Ca$_2$CdSe$_2$F$_2$ [P$\bar{4}$m2] | HSE06+BSE | refractive index at λ = 589 nm from the Bethe–Salpeter equation 2.503
Sc$_2$Rh$_2$TeS [P$\bar{4}$m2] | r2SCAN | crystallographic density D$_x$ 6.642 g/cc | mean NN distance 2.634 Å | mean bond length at the Te site for 4-fold coordination 2.675 Å | mean bond length at the S site for 4-fold coordination 2.614 Å
ScInGaN3 [P3m1], at 6 GPa | PBEsol | calculated VBM–CBM gap 1.59 eV
TaFePtPd [I$\bar{4}$m2] | MS1 | net magnetic moment μ 0.50 μB per atom